crystal & symmetry & case & theory & remark & result & measured \\
\hline
Si, doped with 10^20.63 cm⁻³ B, grown at 900 °C & - & - & VASP (PBEsol with hybrid band edges) & - & log₁₀ of the hole density in cm⁻³ 20.62; log10 of the compensating charge concentration in cm⁻³ 15.15; log₁₀(solubility/cm⁻³) 19.36; supersaturation in energy terms 0.641 eV & - \\
Si(111) surface with 2/3 ML of F and 1/3 ML of N & - & - & VASP (PBE) & counted from the hydrogen-terminated face & change in surface stress (Δf) 5.86 N/m & - \\
Cl–Si(O)–Si–SH dimer & - & - & VASP (PBE, half hole) & - & Si(2p) core-electron binding energy shift at the right atom 0.39 eV & - \\
As2O6Pb & P-31m & - & DFT-r2SCAN & - & electronic contribution to the dielectric constant from r2SCAN 4.12 & - \\
Fe4LiMgP4 & P-3m1 & (0001) surface plane & PET-MAD & - & MLIP transition-state energy for N2 dissociation on MLIP-relaxed structures 2.65 eV; adsorption energy of intact N2 from a machine-learned potential, with geometries optimized by the same potential -0.17 eV; N2 dissociation final-state energy EFS (adjacent fragments, ML potential energies and geometries) 1.53 eV & - \\
BBe2O6P & P2_1 & - & DFT-r2SCAN & - & enthalpy of formation -2.70 eV per atom & - \\
cerium monosulfide & Fm-3m & - & DFT-PBE & - & enthalpy of formation -2.06 eV per atom & formation enthalpy = -456.7 kJ/mol (298 K) \\
system Ga2In2As3Sb & - & - & DFT-PBEsol & - & ΔE vs. binaries 48.9 meV per atom & - \\
Tl2TiF6 & P-3m1 & - & PBE0 & - & mean atomic volume 17.2 A^3/atom & - \\
LaIrGe3 & I4mm & - & r2SCAN+rVV10 & - & density ρ 9.22 g/cm³; ΔE vs. competing phases -67 meV per atom; energy of cohesion 5.59 eV per atom; DOS at the Fermi level 0.28 per eV per atom & - \\
F4La2S & R-3m & (01-12) surface plane & DFT-r2SCAN & perhaps lowered by a distortion & surface formation energy 0.77 J/m2 & - \\
Y3Zr7Si6 & P-62m & - & DFT-r2SCAN & - & calculated band gap 0.00 eV & - \\
LiOs & P-6m2 & (0001) surface plane & DFT-PBE & - & work function φ 2.29 eV & - \\
GeLaPd & I4_1md & - & DFT-r2SCAN & - & calculated band gap 0.00 eV & - \\
thallous fluoride & P2_13 & - & DFT-HSE06 & - & calculated band gap 3.76 eV & - \\
MgO3W & P-1 & (211) surface plane & DFT-r2SCAN & - & surface formation energy 1.41 J/m2 & - \\
Cu3Sc & I4/mmm & - & DFT-r2SCAN & - & net magnetization 0.00 μ_B/atom & - \\
F9PbTa & C2/c & - & DFT-HSE06 & - & calculated band gap 2.75 eV & - \\
TaC-gated AlN/GaN (strain −2.4%, 6 ML barrier, In in atomic layer 3 of the channel) & - & - & our DFT code (PBE) & planes in order from the GaN & areal carrier density 3.22 10¹²/cm²; smallest buckling of any nitride plane 0.62 Å; depth of the electron gas 6.06 Å; energy splitting between quantized subbands 1.11 eV & - \\
AuCdPt2 & P2/m & - & DFT-PBE & - & mean atomic volume 17.1 A^3/atom & - \\
Ti3InN & Pm-3m & - & DFT-PBE & - & mean atomic volume 14.8 A^3/atom & - \\
RhSbTh & F-43m & - & r2SCAN+D4 & - & enthalpy of formation -1.17 eV per atom & - \\
AgFSSr & Cmme & - & DFT-r2SCAN & - & density ρ 5.19 g/cm³; ΔE vs. competing phases -19 meV per atom; energy of cohesion 4.38 eV per atom & - \\
Ti–VO–Mg complex (threefold O site) in polar-phase HfO2 for Δμ(O) = −4.5 eV & - & - & VASP (HSE06 single points, Freysoldt) & Fermi level 2 eV below the conduction edge & formation energy of the defect 1.86 eV & - \\